DFT results

## Pt3TeS5, neutral Pt vacancy (next to 5 S and 1 Te) in a sheet, 27-atom cell, from the pure elements
LDA results
remark: doubtful: it includes the strain energy of another functional's geometry
ΔE_f: 2.23 eV

## tetragonal MgMn₂Pd₅ (I4/mmm, No. 139), neutral V_Mg, 32-atom supercell, referenced to the pure elements
GGA-PBEsol results
ΔE_f: 3.21 eV

## rhombohedral Hf₂AlN (R3̄m, No. 166), neutral V_Hf, 28-atom supercell, referenced to the pure elements
optB86b-vdW results
remark: doubtful: it includes the strain energy of another functional's geometry
ΔE_f: 2.72 eV

## trigonal GeSiC (P3̄m1, No. 164), neutral Si_C, 24-atom supercell, referenced to the pure elements
r²SCAN results
ΔE_f: -0.49 eV

## orthorhombic V₁₄WMo (Cmmm, No. 65), neutral Va_V (site 5 of 6), 32-atom supercell, referenced to the pure elements
r2SCAN+SOC results
ΔE_f: 3.15 eV

## tetragonal In₂Ga₃As₃Sb₂ (I4̄m2, No. 119), neutral Ga_In, 30-atom supercell, referenced to the pure elements
WC results
remark: doubtful: it includes the strain energy of another functional's geometry
ΔE_f: -0.20 eV

## rhombohedral FrRb₂Ag₃Sb₂ (R3̄m, No. 166), neutral V_Fr, 32-atom supercell, referenced to the pure elements
r2SCAN+D4 results
remark: doubtful
ΔE_f: 2.39 eV

## tetragonal LiCuAl₂Se₄ (I4̄, No. 82), neutral Al_Cu, 64-atom supercell, referenced to the pure elements
OFR2 results
remark: doubtful: it includes the strain energy of another functional's geometry
ΔE_f: 2.07 eV

## VNi5In (P4/mmm), neutral V-on-Ni antisite (10-fold site), 28-atom cell, from the pure elements
GGA-PBEsol results
ΔE_f: 1.15 eV

## monoclinic Cd₃S₂Te (Cm, No. 8), neutral V_Te (site 2 of 2), 36-atom supercell, referenced to the pure elements
r2SCAN+D3(BJ)-ATM+SOC results
remark: doubtful: it includes the strain energy of another functional's geometry
ΔE_f: 2.59 eV

## tetragonal FeNi₂S₄ (I4₁/amd, No. 141), neutral Ni_S, 28-atom supercell, referenced to the pure elements
AM05 results
remark: doubtful: it includes the strain energy of another functional's geometry
ΔE_f: 3.50 eV

## LaCu2BiO2Te2 (P4mm), neutral Te-on-Cu antisite, 32-atom cell, from the pure elements
HSE06 results
remark: doubtful: it includes the strain energy of another functional's geometry
ΔE_f: 2.49 eV

## monoclinic Rb₂Ti₆O₁₃ (C2/m, No. 12), neutral V_Ti (site 1 of 3), 42-atom supercell, referenced to the pure elements
HSE06 results
ΔE_f: 13.44 eV

## GaAl4P4Sb (Cm), neutral P vacancy (site 2 of 4), 30-atom cell, from the pure elements
r²SCAN results
ΔE_f: 4.00 eV

## tetragonal CaScSb (P4/nmm, No. 129), neutral V_Sb, 24-atom supercell, referenced to the pure elements
PET-OMat-S (machine-learned potential) results
ΔE_f: 3.57 eV

## tetragonal CrAl₈ (I4/mmm, No. 139), neutral Hᵢ, supercell size: 27 atoms, chemical potential limit: Cr-rich
r²SCAN results
ΔE_f: 0.89 eV